{"formula": "non-crystalline Al2O3 with 7.2 surface OH groups per square nanometer", "case": "reaction [C4H9O3P]H* + Hf(NMe2)4 → [C4H9O3P]Hf(NMe2)3* + HNMe2 (Hf(NMe2)4 = tetrakis(dimethylamido)hafnium) at a full inhibitor layer of butylphosphonic acid (bound by BuPO3H2 + OH* → PC4H10O3* + H2O; 5.4 per nm²), 1.11 nm² cell, gas at 10 Pa", "xc": "transition-state theory on HSE06-D3(BJ)//r2SCAN+rVV10", "remark": "not checked against measurements; a chelated product may be lower; a product has no bond to the surface, and might desorb; from a constrained structure, not a true saddle; one patch of a glass that a learned potential made; other bonds change too; the reference layer relaxed to a lower form; the slab has a lower form; the top may be a constrained point on the way into the layer; with estimated vibrations", "log10 of the reverse rate constant in s⁻¹ at 250 °C": 0.2}
{"formula": "bare Ru(0001) slab", "case": "reaction RuO4 → RuO3* + O* at a full inhibitor layer of bis(dimethylamino)dimethylsilane (bound by SiMe2(NMe2)2 → SiC6H17N2* + ½ H2; 1.9 per nm²), 1.57 nm² cell, gas at 10 Pa", "xc": "transition-state theory on rev-vdW-DF2//r2SCAN+rVV10", "remark": "not checked against measurements; from a constrained structure, not a true saddle; other bonds change too; the inhibitors move aside, over an unknown barrier; with estimated vibrations", "log10 of the reverse rate constant in s⁻¹ at 250 °C": -1.0}
{"formula": "clean TiN(100) surface", "case": "reaction Ru(EtCp)2 → C14H17Ru* + H* (by C-H scission, on the surface's metal atoms; Ru(EtCp)2 = bis(ethylcyclopentadienyl)ruthenium) at a full inhibitor layer of bis(dimethylamino)dimethylsilane (bound by SiMe2(NMe2)2 → SiC4H12N* + C2H6N*; 1.1 per nm²), 1.78 nm² cell, gas at 10 Pa", "xc": "transition-state theory on optB88-vdW//r2SCAN+rVV10", "remark": "not checked against measurements; from a constrained structure, not a true saddle; other bonds change too; with estimated vibrations", "log10 of the reverse rate constant in s⁻¹ at 250 °C": 10.1}
{"formula": "amorphous SiO2 with 4.1 OH per nm²", "case": "reaction O-H* + Hf(NMe2)4 → O-Hf(NMe2)3* + HNMe2 (Hf(NMe2)4 = tetrakis(dimethylamido)hafnium) at a full inhibitor layer of (3-aminopropyl)triethoxysilane (bound by APTES + H* → SiC7H18NO2* + C2H6O; 1.4 per nm²), less one molecule per cell,, 1.45 nm² cell, gas at 10 Pa", "xc": "transition-state theory on rev-vdW-DF2//r2SCAN+rVV10", "remark": "not checked against measurements; from a constrained structure, not a true saddle; one patch of a glass that a learned potential made; the slab has a lower form; with estimated vibrations", "log10 of the reverse rate constant in s⁻¹ at 250 °C": 3.6, "log10 of the probability of reaction per gas-surface collision at 250 °C": -0.9}
{"formula": "bare W(110) slab", "case": "reaction MoCl5 → MoCl4* + Cl* at a full inhibitor layer of trimethylamine (bound by NMe3 → C3H8N* + ½ H2; 3.4 per nm²), less one molecule per cell,, 1.48 nm² cell, gas at 10 Pa", "xc": "transition-state theory on r2SCAN+rVV10", "remark": "not checked against measurements; an unconfirmed saddle; other bonds change too; with estimated vibrations", "log10 of the reverse rate constant in s⁻¹ at 400 °C": 4.1}
{"formula": "bare Cu(111)", "case": "reaction Zr(NMe2)4 → C8H23N4Zr* + H* (by C-H scission; Zr(NMe2)4 = tetrakis(dimethylamido)zirconium) at a full inhibitor layer of butanethiol (bound by BuSH → C4H9S* + ½ H2; 6.1 per nm²), less one molecule per cell,, 1.48 nm² cell, gas at 10 Pa", "xc": "transition-state theory on r2SCAN+rVV10", "remark": "not checked against measurements; a product has no bond to the surface, and might desorb; with estimated vibrations", "log10 of the reverse rate constant in s⁻¹ at 250 °C": -2.4}
{"formula": "a-Si3N4 with 4.3 NH2/nm² and 4.3 NH/nm²", "case": "reaction [C11H19O2]* + RuO4 → [C11H19O2]O2RuO2* at a full inhibitor layer of 2,2,6,6-tetramethyl-3,5-heptanedione (enol) (bound by Hthd + NH2* → C11H19O2* + NH3; 1.7 per nm²), 1.16 nm² cell, gas at 10 Pa", "xc": "transition-state theory on optB88-vdW//r2SCAN+rVV10", "remark": "not checked against measurements; its edge-sharing tetrahedra may be unusually reactive; one patch of a glass that a learned potential made; the slab has a lower form; with estimated vibrations", "log10 of the reverse rate constant in s⁻¹ at 250 °C": 3.6}
{"formula": "bare Mo(110) slab", "case": "reaction MoO2(acac)2 → C10H13MoO6* + H* (by C-H scission; MoO2(acac)2 = bis(acetylacetonato)dioxomolybdenum) at a full inhibitor layer of bis(dimethylamino)dimethylsilane (bound by SiMe2(NMe2)2 → SiC6H17N2* + ½ H2; 2.0 per nm²), 1.54 nm² cell, gas at 10 Pa", "xc": "transition-state theory on rev-vdW-DF2//r2SCAN+rVV10", "remark": "not checked against measurements; a product has no bond to the surface, and might desorb; the inhibitors move aside, over an unknown barrier; with estimated vibrations", "log10 of the reverse rate constant in s⁻¹ at 250 °C": 4.7}
{"formula": "non-crystalline Ta2O5 with 4.7 surface OH groups per square nanometer", "case": "reaction O-H* + Hf(MeCp)2Me(OMe) → O-Hf(MeCp)2(OMe)* + CH4 (Hf(MeCp)2Me(OMe) = methoxo(methyl)bis(methylcyclopentadienyl)hafnium), 1.27 nm² cell, gas at 10 Pa", "xc": "transition-state theory on ωB97M-V//r2SCAN+rVV10", "remark": "r2SCAN+rVV10 missed its lab check on sticking probabilities; one patch of a glass that a learned potential made; the slab has a lower form", "log10 of the reverse rate constant in s⁻¹ at 250 °C": -8.1, "log10 of the probability of reaction per gas-surface collision at 250 °C": 0.0}
{"formula": "amorphous HfO2 with 6.7 OH per nm²", "case": "reaction [CH3O3S]* + HfCp(NMe2)3 → NMe2* + [CH3O3S]Hf(C5H5)(NMe2)2* (HfCp(NMe2)3 = (cyclopentadienyl)tris(dimethylamido)hafnium) at a full inhibitor layer of methanesulfonic acid (bound by MeSO3H + OH* → CH3SO3* + H2O; 4.2 per nm²), 1.19 nm² cell, gas at 10 Pa", "xc": "transition-state theory on HSE06-D3(BJ)//r2SCAN+rVV10", "remark": "not checked against measurements; from a constrained structure, not a true saddle; in the adsorbed product the ligand only bridges to the surface; one patch of a glass that a learned potential made; other bonds change too; with estimated vibrations", "log10 of the reverse rate constant in s⁻¹ at 250 °C": -1.9}
{"formula": "hydroxylated monoclinic ZrO2(-111), with 4.5 bridging OH per nm²", "case": "reaction O-H* + HfCp(OMe)3 → O-Hf(OMe)3* + CpH (HfCp(OMe)3 = (cyclopentadienyl)trimethoxohafnium), 1.33 nm² cell, gas at 10 Pa", "xc": "transition-state theory on ωB97M-V//r2SCAN+rVV10", "remark": "r2SCAN+rVV10 missed its lab check on sticking probabilities", "log10 of the reverse rate constant in s⁻¹ at 250 °C": 4.3, "log10 of the probability of reaction per gas-surface collision at 250 °C": 0.0}